aqueous-phase reaction between HF and Si(SiH3)(OSiH3)3 forming SiF(SiH3)(OSiH3)2 and SiH3(OH), 1 mol dm⁻³ in pure water, undissociated forms, no explicit solvent by ωB97M-V/SMD//B3LYP-D4 (remark: checked against only a few measurements; the continuum hydrates HF too weakly) -> ΔrG(25 °C) -27.3 kJ mol⁻¹, electronic reaction energy ΔE -21.3 kJ mol⁻¹
aqueous-phase reaction between SiHF3 and H2O2 forming H2O and SiF3(OH), 1 mol dm⁻³ in pure water, undissociated forms, no explicit solvent by PBE0-D3(BJ)/SMD//B3LYP-D4 (remark: checked against only a few measurements) -> ΔrG(25 °C) -437.4 kJ mol⁻¹
the aqueous reaction H2O2 + Y(OH)2(OY(OH)2(H2O))(H2O) → Y(OH)2(OOH)(H2O) + Y(OH)3(H2O), undissociated molecules at 1 mol/L in pure water, no explicit solvent by PBE0-D3(BJ)/SMD//B3LYP-D4 (remark: checked against only a few measurements) -> ΔrG(25 °C) 34.4 kJ mol⁻¹
conversion of Zn(OH)(OGa(OH)2(H2O))(H2O)2 into Ga(OH)3(H2O) and Zn(OH)2(H2O)2 by reaction with H2O in water, 1 mol dm⁻³ in pure water, undissociated forms, no explicit solvent by DLPNO-CCSD(T)/CBS//B3LYP-D4 plus ωB97M-V/SMD solvation (remark: checked against only a few measurements) -> ΔrG(25 °C) 59.6 kJ mol⁻¹
the aqueous reaction H2O2 + Y(OH)2(OYF(OH)(H2O))(H2O) → YF(OH)(OOH)(H2O) + Y(OH)3(H2O), undissociated molecules at 1 mol/L in pure water, no explicit solvent by ωB97M-V/SMD//B3LYP-D4 (remark: checked against only a few measurements) -> ΔrG(25 °C) 24.6 kJ mol⁻¹, electronic reaction energy ΔE 36.3 kJ mol⁻¹
aqueous-phase reaction between Si(CH3)(OSiH3)3 and HF forming SiF(CH3)(OSiH3)2 and SiH3(OH), 1 mol dm⁻³ in pure water, undissociated forms, no explicit solvent by ωB97M-V/SMD//B3LYP-D4 (remark: checked against only a few measurements; the continuum hydrates HF too weakly) -> ΔrG(25 °C) -31.0 kJ mol⁻¹, electronic reaction energy ΔE -24.2 kJ mol⁻¹
reaction of Zr(OH)3(OZrF(OH)2) with HF in water to yield ZrF2(OH)2 and Zr(OH)4, 1 mol dm⁻³ in pure water, undissociated forms, no explicit solvent by r2SCAN-D4/SMD//B3LYP-D4 (remark: checked against only a few measurements; the continuum hydrates HF too weakly) -> ΔrG(25 °C) -46.4 kJ mol⁻¹
solution-phase reaction Ta(O)(OH)2(NHTa(O)(OH)2) + H3PO4 = Ta(O)(OH)2(OP(O)(OH)2) + Ta(O)(OH)2(NH2) (as written, in water), 1 mol dm⁻³ in pure water, undissociated forms, no explicit solvent by PBE0-D3(BJ)/SMD//B3LYP-D4 (remark: checked against only a few measurements) -> ΔrG(25 °C) -46.9 kJ mol⁻¹
the aqueous reaction HCl + GeH3(OH) → H2O + GeH3Cl, undissociated molecules at 1 mol/L in pure water, no explicit solvent by LC-ωPBE-D3(BJ)/SMD//B3LYP-D4 (remark: checked against only a few measurements) -> ΔrG(25 °C) -48.2 kJ mol⁻¹
aqueous-phase reaction between H2O and In(OH)2(NH2)(H2O) forming NH3 and In(OH)3(H2O), 1 mol dm⁻³ in pure water, undissociated forms, no explicit solvent by ωB97M-V/C-PCM//B3LYP-D4 (remark: checked against only a few measurements) -> ΔrG(25 °C) 35.2 kJ mol⁻¹
aqueous-phase reaction between H2O and SiCl3(OH) forming HCl and SiCl2(OH)2, 1 mol dm⁻³ in pure water, undissociated forms, no explicit solvent by r2SCAN-D4/SMD//B3LYP-D4 (remark: checked against only a few measurements) -> ΔrG(25 °C) -24.6 kJ mol⁻¹
the aqueous reaction HF + SiH(OH)2(GeH3) → SiF(OH)2(GeH3) + H2, undissociated molecules at 1 mol/L in pure water, no explicit solvent by DLPNO-CCSD(T)/CBS//B3LYP-D4 plus ωB97M-V/SMD solvation (remark: checked against only a few measurements; the continuum hydrates HF too weakly) -> ΔrG(25 °C) -124.4 kJ mol⁻¹